First-principles data

LaSb (lanthanum monoantimonide) in F-43m was studied in HSE12, where its calculated minimum direct band gap equals 2.039 eV. Within PBEsol, PdNi3Si2 in P-6m2 is found to have a mean density of states in a window of roughly ±0.2 eV centred on EF of 0.570 states/eV per atom. Within WC, Fe14AlGa in Cmmm is found to have a mean density of states in a window of roughly ±0.4 eV centred on EF of 0.989 states/eV per atom, a spin polarization ratio near the Fermi energy of 4.20 % and a largest atomic spin magnetic moment of 2.210 Bohr magnetons. Hf4InC3 in P63/mmc was studied in HSE06, where its mean density of states in a window of roughly ±0.4 eV centred on EF equals 0.177 states/eV per atom.